PBEsol gives Ga2CO [R-3m, no. 166] a B_0 of 172 GPa.
MS-PBEl gives SbAlPAs [R3m, no. 160] a DOS near E_F (about ±0.2 eV) of 0.413 states/eV per atom.
AM05 predicts that AlCuMg2Se4 [I-42m, no. 121] (+3% (100) biaxial strain) has an average volume per atom of 24.3 Å³/atom.
PET-OMat-S (machine-learned potential) gives BiLaCs2Te4 [P2/m, no. 10] an average volume per atom of 43.3 Å³/atom.
PBEsol gives NiRhSb [P4/nmm, no. 129] a B_0 of 186 GPa.
PET-OMAD-S (machine-learned potential) gives CdZn3S4 [R3m] (at 3 GPa) an average volume per atom of 19.7 Å³/atom.
r2SCAN+SOC gives MgSn2 [P-62m] an average volume per atom of 25.0 Å³/atom.
r2SCAN predicts that half-Heusler RhScTe has a Poisson's ratio ν_H in the Hill approximation of 0.310, a longitudinal sound speed in the polycrystalline material of 5.074 km s⁻¹, a v_t (polycrystal) of 2.660 km s⁻¹ and a θ_D from the mean sound velocity of 322.8 K.